Calculations on zinc-blende SiC (3C, F-43m) with 6.25% Bi substitution on the C sublattice (3.0×10²¹ dopants/cm³) (periodic neutral impurities, r2SCAN lattice of the undoped host, spin-orbit coupling neglected) with LAK on r²SCAN geometries (remark: not checked against measurements; the valence band edge is ill-defined) yield a theoretical mean energy of the Bi p level in the gap (above the valence band edge) of 0.34 eV, a theoretical bottom of the Bi p level in the gap (above the valence band edge) of -0.18 eV, a theoretical top of the Bi p level in the gap (above the valence band edge) of 0.83 eV, a filling of the Bi p level in the gap of 100 % and a share on Bi of the Bi p level in the gap of 32 %.